Simulation summary

Task: estimate the r²SCAN+rVV10 result for tetragonal (P42/nmc) Hf0.5Zr0.5O2 with Sc on 6.25% of the cation sites and compensating vacancies on 1.56% of the O sites (clamped to the polar phase's (111) plane at +1% biaxial strain, in its own lowest orientation, one quasi-random Hf15Zr15Sc2O63 cell) (remark: not checked against measurements).
Answer: shortest axis of the pseudocubic unit cell 5.084 Å, intermediate pseudocubic lattice parameter 5.085 Å and longest pseudocubic axis 5.188 Å

Q: What does r²SCAN give for ZrO2 in the antipolar Pbca structure with a cation-site Ge doping level of 6.25% (in-plane lattice fixed to the polar phase's (001) plane at +2% biaxial strain, most stable orientation of this phase, one Zr30Ge2O64 special quasirandom structure) (remark: not checked against measurements)?
A: The shortest axis of the pseudocubic unit cell is 4.946 Å, the intermediate pseudocubic lattice parameter is 5.154 Å and the longest pseudocubic axis is 5.425 Å.

Task: estimate the PBEsol result for tetragonal (P42/nmc) ZrO2 with La on 6.25% of the cation sites, Ga on 6.25% of the cation sites and compensating vacancies on 3.12% of the O sites (stress-free, one quasi-random Zr28La2Ga2O62 cell) (remark: not checked against measurements).
Answer: shortest axis of the pseudocubic unit cell 5.102 Å, intermediate pseudocubic lattice parameter 5.150 Å and longest pseudocubic axis 5.152 Å

Task: estimate the r²SCAN result for the tetragonal polymorph of HfO2 (P42/nmc) with titanium replacing 6.25% of the host cations (in-plane lattice fixed to the polar phase's (001) plane at 0% biaxial strain, most stable orientation of this phase, one Hf30Ti2O64 special quasirandom structure) (remark: not checked against measurements; the tetragonal cell is distorted, and is tetragonal only on average).
Answer: shortest axis of the pseudocubic unit cell 5.011 Å, intermediate pseudocubic lattice parameter 5.098 Å and longest pseudocubic axis 5.242 Å

Task: estimate the r²SCAN result for the tetragonal polymorph of HfO2 (P42/nmc) with silicon replacing 6.25% of the host cations (in-plane lattice fixed to the polar phase's (111) plane at +2% biaxial strain, most stable orientation of this phase, one Hf30Si2O64 special quasirandom structure) (remark: not checked against measurements; the tetragonal cell is distorted, and is tetragonal only on average).
Answer: shortest axis of the pseudocubic unit cell 5.034 Å, intermediate pseudocubic lattice parameter 5.128 Å and longest pseudocubic axis 5.217 Å

Q: What does PBEsol give for Pbcn-phase HfO2 with Zn substituting 9.38% of the cations, compensated by O vacancies at 4.69% of O sites (cell and ions relaxed to zero stress, single Hf29Zn3O61 SQS cell) (remark: not checked against measurements)?
A: The shortest axis of the pseudocubic unit cell is 4.912 Å, the intermediate pseudocubic lattice parameter is 5.197 Å and the longest pseudocubic axis is 5.690 Å.

Q: What does PBEsol give for polar orthorhombic (Pca21) ZrO2 with Ti on 6.25% of the cation sites (clamped to the polar phase's (111) plane at -2% biaxial strain, in its own lowest orientation, one quasi-random Zr30Ti2O64 cell) (remark: not checked against measurements)?
A: The shortest axis of the pseudocubic unit cell is 5.001 Å, the intermediate pseudocubic lattice parameter is 5.014 Å and the longest pseudocubic axis is 5.201 Å.

Task: estimate the r²SCAN result for monoclinic (P21/c) ZrO2 with Cd on 9.38% of the cation sites and compensating vacancies on 4.69% of the O sites (stress-free, one quasi-random Zr29Cd3O61 cell) (remark: not checked against measurements).
Answer: shortest axis of the pseudocubic unit cell 5.182 Å, intermediate pseudocubic lattice parameter 5.197 Å and longest pseudocubic axis 5.341 Å

Q: What does PBEsol give for monoclinic (P21/c) ZrO2 with La on 6.25% of the cation sites and compensating vacancies on 1.56% of the O sites (clamped to the polar phase's (111) plane at 0% biaxial strain, in its own lowest orientation, one quasi-random Zr30La2O63 cell) (remark: not checked against measurements)?
A: The shortest axis of the pseudocubic unit cell is 4.957 Å, the intermediate pseudocubic lattice parameter is 5.099 Å and the longest pseudocubic axis is 5.308 Å.

Task: estimate the r²SCAN result for tetragonal (P42/nmc) ZrO2 with Al on 9.38% of the cation sites and V on 9.38% of the cation sites (stress-free, one quasi-random Zr26Al3V3O64 cell) (remark: not checked against measurements; the tetragonal cell is distorted, and is tetragonal only on average).
Answer: shortest axis of the pseudocubic unit cell 5.030 Å, intermediate pseudocubic lattice parameter 5.037 Å and longest pseudocubic axis 5.306 Å

Q: What does LDA give for Sc-substituted Pbca HfO2 (antipolar orthorhombic), Sc/(all cations) = 12.5%, compensating O vacancy site fraction = 3.12% (cell and ions relaxed to zero stress, single Hf28Sc4O62 SQS cell) (remark: not checked against measurements)?
A: The shortest axis of the pseudocubic unit cell is 4.957 Å, the intermediate pseudocubic lattice parameter is 5.018 Å and the longest pseudocubic axis is 5.160 Å.

Task: estimate the PBEsol result for monoclinic (P21/c) Hf0.75Zr0.25O2 with uncompensated vacancies on 4.69% of the O sites (stress-free, one quasi-random Hf24Zr8O61 cell) (remark: not checked against measurements).
Answer: shortest axis of the pseudocubic unit cell 5.095 Å, intermediate pseudocubic lattice parameter 5.190 Å and longest pseudocubic axis 5.246 Å

Task: estimate the r²SCAN result for Al-doped, O-deficient tetragonal HfO2 (P42/nmc) with Al on 6.25% of cation sites and compensating vacancies on 1.56% of O sites (in-plane lattice fixed to the polar phase's (111) plane at 0% biaxial strain, most stable orientation of this phase, one Hf30Al2O63 special quasirandom structure) (remark: not checked against measurements; the tetragonal cell is distorted, and is tetragonal only on average).
Answer: shortest axis of the pseudocubic unit cell 5.056 Å, intermediate pseudocubic lattice parameter 5.062 Å and longest pseudocubic axis 5.216 Å

Task: estimate the LDA result for (La,Sc):Hf0.5Zr0.5O2, tetragonal P42/nmc, 3.12% La plus 3.12% Sc cation-site substitution with compensating vacancies on 1.56% of O sites (cell and ions relaxed to zero stress, single Hf15Zr15LaScO63 SQS cell) (remark: not checked against measurements; the tetragonal cell is distorted, and is tetragonal only on average).
Answer: shortest axis of the pseudocubic unit cell 5.047 Å, intermediate pseudocubic lattice parameter 5.050 Å and longest pseudocubic axis 5.117 Å

Task: estimate the HSE06 result for monoclinic (P21/c) Hf0.5Zr0.5O2 with Ho on 6.25% of the cation sites and compensating vacancies on 1.56% of the O sites (stress-free, one quasi-random Hf15Zr15Ho2O63 cell) (remark: not checked against measurements).
Answer: shortest axis of the pseudocubic unit cell 5.170 Å, intermediate pseudocubic lattice parameter 5.196 Å and longest pseudocubic axis 5.334 Å

Task: estimate the PBEsol result for the tetragonal polymorph of HfO2 (P42/nmc) with germanium replacing 18.8% of the host cations (cell and ions relaxed to zero stress, single Hf26Ge6O64 SQS cell) (remark: not checked against measurements; the tetragonal cell is distorted, and is tetragonal only on average).
Answer: shortest axis of the pseudocubic unit cell 4.979 Å, intermediate pseudocubic lattice parameter 5.024 Å and longest pseudocubic axis 5.243 Å

Q: What does LDA give for polar orthorhombic (Pca21) HfO2 with Sr on 3.12% of the cation sites and compensating vacancies on 1.56% of the O sites (clamped to the polar phase's (001) plane at 0% biaxial strain, in its own lowest orientation, one quasi-random Hf31SrO63 cell) (remark: not checked against measurements)?
A: The shortest axis of the pseudocubic unit cell is 4.982 Å, the intermediate pseudocubic lattice parameter is 5.020 Å and the longest pseudocubic axis is 5.193 Å.

Q: What does PBEsol give for Al-doped, O-deficient tetragonal Hf0.5Zr0.5O2 (P42/nmc) with Al on 6.25% of cation sites and compensating vacancies on 1.56% of O sites (in-plane lattice fixed to the polar phase's (111) plane at -1% biaxial strain, most stable orientation of this phase, one Hf15Zr15Al2O63 special quasirandom structure) (remark: not checked against measurements; the tetragonal cell is distorted, and is tetragonal only on average)?
A: The shortest axis of the pseudocubic unit cell is 5.045 Å, the intermediate pseudocubic lattice parameter is 5.068 Å and the longest pseudocubic axis is 5.175 Å.

Task: estimate the PBEsol result for tetragonal (P42/nmc) Hf0.5Zr0.5O2 with Sr on 3.12% of the cation sites and compensating vacancies on 1.56% of the O sites (clamped to the polar phase's (111) plane at 0% biaxial strain, in its own lowest orientation, one quasi-random Zr16Hf15SrO63 cell) (remark: not checked against measurements).
Answer: shortest axis of the pseudocubic unit cell 5.075 Å, intermediate pseudocubic lattice parameter 5.077 Å and longest pseudocubic axis 5.175 Å

Q: What does PBEsol give for Gd-substituted Pbca ZrO2 (antipolar orthorhombic), Gd/(all cations) = 6.25%, compensating O vacancy site fraction = 1.56% (cell and ions relaxed to zero stress, single Zr30Gd2O63 SQS cell) (remark: not checked against measurements)?
A: The shortest axis of the pseudocubic unit cell is 5.042 Å, the intermediate pseudocubic lattice parameter is 5.103 Å and the longest pseudocubic axis is 5.263 Å.

Q: What does PBEsol give for monoclinic (P21/c) Hf0.5Zr0.5O2 where Y occupies 3.12% of the cation sites and H occupies 1.56% of the anion sites (cell and ions relaxed to zero stress, single Zr16Hf15YO63H SQS cell) (remark: not checked against measurements)?
A: The shortest axis of the pseudocubic unit cell is 5.123 Å, the intermediate pseudocubic lattice parameter is 5.195 Å and the longest pseudocubic axis is 5.292 Å.

Task: estimate the LDA result for antipolar orthorhombic (Pbca) HfO2 with Ca on 3.12% of the cation sites and compensating vacancies on 1.56% of the O sites (clamped to the polar phase's (001) plane at -1% biaxial strain, in its own lowest orientation, one quasi-random Hf31CaO63 cell) (remark: not checked against measurements).
Answer: shortest axis of the pseudocubic unit cell 4.931 Å, intermediate pseudocubic lattice parameter 5.048 Å and longest pseudocubic axis 5.133 Å

Task: estimate the LDA result for tetragonal ZrO2:La,Ta (P42/nmc, 6.25% La and 6.25% Ta relative to all cations) (in-plane lattice fixed to the polar phase's (001) plane at 0% biaxial strain, most stable orientation of this phase, one Zr28La2Ta2O64 special quasirandom structure) (remark: not checked against measurements).
Answer: shortest axis of the pseudocubic unit cell 5.051 Å, intermediate pseudocubic lattice parameter 5.052 Å and longest pseudocubic axis 5.230 Å

Task: estimate the LDA result for Mg-doped polar orthorhombic ZrO2 (Pca2₁) with Mg on 3.12% of cation sites and charge-compensating vacancies on 1.56% of O sites (in-plane lattice fixed to the polar phase's (001) plane at 0% biaxial strain, most stable orientation of this phase, one Zr31MgO63 special quasirandom structure) (remark: not checked against measurements).
Answer: shortest axis of the pseudocubic unit cell 5.014 Å, intermediate pseudocubic lattice parameter 5.042 Å and longest pseudocubic axis 5.203 Å

Q: What does LDA give for Ce-doped monoclinic Hf0.5Zr0.5O2 (P21/c) with 6.25% of cation sites substituted (in-plane lattice fixed to the polar phase's (001) plane at +1% biaxial strain, most stable orientation of this phase, one Hf15Zr15Ce2O64 special quasirandom structure) (remark: not checked against measurements)?
A: The shortest axis of the pseudocubic unit cell is 5.075 Å, the intermediate pseudocubic lattice parameter is 5.202 Å and the longest pseudocubic axis is 5.267 Å.

Task: estimate the r²SCAN result for Ca-doped, O-deficient tetragonal Hf0.5Zr0.5O2 (P42/nmc) with Ca on 6.25% of cation sites and compensating vacancies on 3.12% of O sites (in-plane lattice fixed to the polar phase's (111) plane at +2% biaxial strain, most stable orientation of this phase, one Hf15Zr15Ca2O62 special quasirandom structure) (remark: not checked against measurements; the tetragonal cell is distorted, and is tetragonal only on average).
Answer: shortest axis of the pseudocubic unit cell 5.128 Å, intermediate pseudocubic lattice parameter 5.135 Å and longest pseudocubic axis 5.235 Å

Q: What does r²SCAN+rVV10 give for antipolar orthorhombic (Pbca) HfO2 with La on 3.12% of the cation sites, Gd on 3.12% of the cation sites and compensating vacancies on 1.56% of the O sites (stress-free, one quasi-random Hf30LaGdO63 cell) (remark: not checked against measurements)?
A: The shortest axis of the pseudocubic unit cell is 5.011 Å, the intermediate pseudocubic lattice parameter is 5.084 Å and the longest pseudocubic axis is 5.244 Å.

Task: estimate the r²SCAN result for tetragonal (P42/nmc) ZrO2 with La on 12.5% of the cation sites and compensating vacancies on 3.12% of the O sites (clamped to the polar phase's (111) plane at 0% biaxial strain, in its own lowest orientation, one quasi-random Zr28La4O62 cell) (remark: not checked against measurements; the tetragonal cell is distorted, and is tetragonal only on average).
Answer: shortest axis of the pseudocubic unit cell 5.175 Å, intermediate pseudocubic lattice parameter 5.176 Å and longest pseudocubic axis 5.252 Å

Task: estimate the r²SCAN+rVV10 result for antipolar orthorhombic (Pbca) Hf0.5Zr0.5O2 with Gd on 6.25% of the cation sites and compensating vacancies on 1.56% of the O sites (clamped to the polar phase's (001) plane at +1% biaxial strain, in its own lowest orientation, one quasi-random Hf15Zr15Gd2O63 cell) (remark: not checked against measurements).
Answer: shortest axis of the pseudocubic unit cell 4.999 Å, intermediate pseudocubic lattice parameter 5.108 Å and longest pseudocubic axis 5.321 Å

Q: What does LDA give for monoclinic (P21/c) HfO2 with La on 12.5% of the cation sites and compensating vacancies on 3.12% of the O sites (stress-free, one quasi-random Hf28La4O62 cell) (remark: not checked against measurements)?
A: The shortest axis of the pseudocubic unit cell is 5.135 Å, the intermediate pseudocubic lattice parameter is 5.187 Å and the longest pseudocubic axis is 5.272 Å.

Q: What does r²SCAN+rVV10 give for the polar o-phase of HfO2 (Pca2₁) (-2% biaxial strain relative to the polar phase's (001) plane, lowest-energy orientation for this phase) (remark: not checked against measurements)?
A: The shortest axis of the pseudocubic unit cell is 4.918 Å, the intermediate pseudocubic lattice parameter is 5.126 Å and the longest pseudocubic axis is 5.248 Å.

Task: estimate the LDA result for monoclinic ZrO2 (P21/c) with compensating vacancies on 1.56% of the O sites and 6.25 cat.% Y successively filling adjacent cation planes perpendicular to the b axis of the polar phase (relaxed lattice, Zr30Y2O63 simulation cell).
Answer: shortest axis of the pseudocubic unit cell 5.108 Å, intermediate pseudocubic lattice parameter 5.189 Å and longest pseudocubic axis 5.259 Å